Computed values

DFT-PBEsol run on Ca2Ni2Ge, (100) surface slab, approximately 9 Å thick, indexed in the unit cell of the ordered structure finished: unit cell dimension a = 5.478 Å, lattice parameter b = 7.586 Å, mean nearest-neighbor separation = 2.511 Å, geometric thickness (center to center of the outermost atoms) = 7.521 Å
DFT-PBEsol run on AuAg8 [#139] finished: electronic density of states near the Fermi level (within about 0.2 eV) = 0.250 states/eV per atom
SevenNet-l3i5 (machine-learned potential) run on Ba2ZnUO6 [#225], neutral zinc-on-barium antisite, 30-atom host supercell, chemical potentials taken from the elemental phases finished: E_form = 4.38 eV
DFT-HSE06 run on TlCdF2Cl [#99], bromine replacing chlorine, 16.7% Br doping finished: calculated widest DOS gap near the Fermi level EF = 3.464 eV, calculated electronic gap between occupied and empty levels = 3.464 eV
DFT (LDA) run on alpha-SnO [P4/nmm], sheet, 3 layers finished: CBM depth below vacuum = 4.03 eV; vs experiment: SnO (P4/nmm): electron affinity = 3.8 eV (printed film about 4 nm thick, UPS)
r²SCAN+D3(BJ) run on TiVGe [P4/nmm], (001) surface, 7.0 Å film finished: electronic density of states near the Fermi level (within about 0.2 eV) = 0.819 states/eV per atom, spin polarization near the Fermi level = 51.02 %, largest on-site spin moment = 0.915 μ_B
DFT-HSE06 run on TiRh2Sn [#139], neutral vacant rhodium site, 32-atom host supercell, chemical potentials taken from the elemental phases (remark: doubtful: it includes the strain energy of another functional's geometry) finished: E_form = 2.31 eV
MACE-MPA-0 (machine-learned potential) run on BaLaAsSe [#160] finished: bulk elastic modulus = 49 GPa
DFT-HSE06 run on YScCS [P63mc], (11-20) surface, 7.1 Å film finished: calculated direct gap Eg,dir = 1.774 eV
vdW-DF-C09 run on Sr2Ca2SO3 [Imm2] finished: mean atomic volume = 17.9 Å3/atom
DFT-PBEsol run on Pd2AuGa2 [#127], (100) facet, 3.6 Å slab finished: electronic density of states near the Fermi level (within about 0.2 eV) = 0.541 states/eV per atom
DFT-r2SCAN run on Nb3Se4 [#176], rhodium replacing niobium, substituted fraction x = 1/12 finished: unit cell dimension a = 10.12 Å, length of lattice vector c = 3.491 Å, ⟨dNN⟩ (dopant site, 8-fold coordination) = 2.740 Å, lattice volume change on a per-atom basis = 0.448 %
vdW-DF3-opt2 run on ordered Hf0.5Zr0.5S1.25Te0.75 [#1] finished: electronic density of states near the Fermi level (within about 0.4 eV) = 0.222 states/eV per atom
DFT-r2SCAN run on FeAu4Zn3 [#123] finished: electronic density of states near the Fermi level (within about 0.4 eV) = 0.388 states/eV per atom, spin polarization near the Fermi level = -34.43 %, largest on-site spin moment = 3.246 μ_B
DFT-PBEsol run on BaCaBiBr [#166], neutral calcium-on-bismuth antisite, calculated in a cell of 32 atoms finished: cell spin magnetic moment = 1 μ_B, largest on-site spin moment = 0.162 μ_B
DFT-r2SCAN run on WPd2 [#71], (100) facet, 6.9 Å slab finished: mean nearest-neighbor separation = 2.639 Å, slab thickness between the outermost nuclei = 5.414 Å, minimum distance between any two atoms = 2.512 Å
DFT-PBEsol run on LaPdIn2 [#63], (001) facet, 18.7 Å slab finished: electronic density of states near the Fermi level (within about 0.2 eV) = 0.611 states/eV per atom
MACE-MPA-0 (machine-learned potential) run on Mg2Y2Ag3Au [I4mm] finished: shear modulus (VRH average) = 25.16 GPa, E_Hill = 65.60 GPa, maximum phonon frequency at Γ (simulation cell) = 197.8 cm⁻¹, alloy formation enthalpy from the P4/mmm parent compounds MgYAu2 and MgYAg2 = -6.366 meV atom⁻¹, Voigt-Reuss-Hill Poisson ratio ν_VRH = 0.304, isotropic aggregate VP = 3.500 km s⁻¹
PET-OMAD-S (machine-learned potential) run on LaY3As4 [#65], neutral vacant yttrium site (site 1 of 2), 48-atom host supercell, chemical potentials taken from the elemental phases finished: E_form = 5.74 eV
PET-MAD-S 1.6 (machine-learned potential) run on AuSb [Fm-3m] finished: mean atomic volume = 23.3 Å3/atom
DFT-PBEsol run on cerium diphosphide [#14], (010) facet, 6.2 Å slab finished: specific surface energy = 0.89 J m-2
DFT-HSE06 run on SrLaCoH6 [#216], (110) facet, 10.3 Å slab finished: total magnetic moment per atom = 0.22 μB/atom
DFT-HSE06 run on Sc3IrGa3 [#12], neutral vacant gallium site (next to 1 Ga, 1 Ir and 7 Sc), calculated in a cell of 42 atoms finished: electronic density of states near the Fermi level (within about 0.4 eV) = 0.462 states/eV per atom
DFT (LDA) run on platinum disulfide [#61], nanosheet, 1 layer thick finished: CBM depth below vacuum = 4.03 eV
DFT-r2SCAN run on W4Ni9 [#166], (10-11) facet, 3.9 Å slab finished: electronic density of states near the Fermi level (within about 0.2 eV) = 1.298 states/eV per atom
DFT-PBEsol run on Tl4SSe [C2/m] finished: mean atomic volume = 30.0 Å3/atom
DFT-r2SCAN run on Nb5Ge [Cmmm] finished: unit cell dimension a = 4.433 Å, lattice parameter b = 13.61 Å, length of lattice vector c = 3.475 Å, ρ = 8.509 g cm⁻³, mean nearest-neighbor separation = 2.802 Å, minimum distance between any two atoms = 2.787 Å
r²SCAN+rVV10 run on SrSbAsO6 [#149] finished: calculated widest DOS gap near the Fermi level EF = 3.916 eV, calculated electronic gap between occupied and empty levels = 3.916 eV
DFT-PBEsol run on vanadium dioxide [#61] finished: largest on-site spin moment = 0.863 μ_B
MACE-MPA-0 (machine-learned potential) run on YNiZnSi2 [I-4m2] finished: C44 = 79.39 GPa, Voigt-Reuss-Hill Poisson ratio ν_VRH = 0.251, isotropic aggregate VP = 6.126 km s⁻¹, shear sound speed (polycrystalline) = 3.534 km s⁻¹, ΘD (elastic) = 463.1 K
r²SCAN+rVV10 run on Cu2NiAsS4 [#121], silver replacing copper, substituted fraction x = 1/8 finished: substitutional energy = 0.74 eV
r²SCAN+rVV10 run on cementite-type Cr3C, (001) facet, 8.9 Å slab finished: specific surface energy = 3.39 J m-2